Computed values

Compound & Symmetry & System & Method & Remark & Result \\
\hline
CsInCuSe2 & Cmme & - & HSE06 hybrid DFT & doubtful: it includes the strain energy of another functional's geometry & ΔEf -0.49 eV atom⁻¹ \\
CuAuAl₂S₄ & I4̄ & under an applied pressure of 2 GPa & HSE06 hybrid DFT & - & calculated smallest valence-to-conduction band gap at the same k-point 2.658 eV; hole eff. mass (directional harmonic avg.) 0.929 m₀ \\
SnGePb₄ & P3̄m1 & under an applied pressure of 1 GPa & r2SCAN meta-GGA & - & cell volume per atom 36.3 Å³/atom \\
NiCdC₆N₆ & Fm3̄m & - & r2SCAN meta-GGA & - & bulk modulus B 48 GPa \\